Simulation summary

When GaN6Sc5 (Amm2, #38) is calculated with r2SCAN meta-GGA, the cell volume per atom is 13.1 Å³/atom.

We ran r2SCAN meta-GGA on NbV2WSi8 (Pmmm) (at 8 GPa) and found that its DOS near E_F (about ±0.4 eV) is 0.306 states/eV per atom.